DFT results

According to r2SCAN+rVV10, the band of the bend of OH bonded to Si (mixed with the Si-O stretch of OH bonded to Si; motion of the slab's own bonds; 4 modes per cell) at the reacting site after the step O-SiMe3* + SiCl4 → O-SiCl3* + SiMe3Cl (earlier: SiMe3(NMe2) binds at O-H and loses NMe2 as HNMe2) on (101)-oriented alpha-cristobalite SiO2 with 4.9 Q3 Si-OH surface sites per nm² (1.6 nm² cell) (remark: such values missed their lab check in r2SCAN+rVV10; the product may have lower forms) has a harmonic wavenumber of the band's lowest mode of 863 cm-1, a harmonic wavenumber of the band's highest mode of 914 cm-1, a harmonic wavenumber (as seen by a field normal to the surface) of 906 cm-1 and a harmonic wavenumber (as seen by a field parallel to the surface) of 872 cm-1.